According to r2SCAN+rVV10, 2 Ti_Mg + 4 Li_Mg in 16-formula-unit rock-salt MgO (most stable of the configurations tested, unstressed C2/m structure) (remark: not checked against measurements) has a ⟨Ti–X⟩ bond length of 1.953 angstrom, a minimum first-shell bond length R_min of Ti of 1.865 angstrom, an effective coordination number of Ti of 5.4, a Δr_max(Ti) from the ideal site of 0.16 angstrom, a ⟨Mg–X⟩ bond length of 2.080 angstrom and a minimum first-shell bond length R_min of Mg of 2.010 angstrom.
According to r2SCAN+rVV10, anatase TiO₂:Y,P (1 Y and 1 P at Ti sites, 16-formula-unit cell) (configuration: lowest-energy found, stress: none, space group: Pm) (remark: not checked against measurements) has a ⟨Ti–X⟩ bond length of 1.936 angstrom, a minimum first-shell bond length R_min of Ti of 1.780 angstrom, an effective coordination number of Ti of 5.6, a Δr_max(Ti) from the ideal site of 0.21 angstrom, a ⟨Y–X⟩ bond length of 2.196 angstrom and a minimum first-shell bond length R_min of Y of 2.123 angstrom.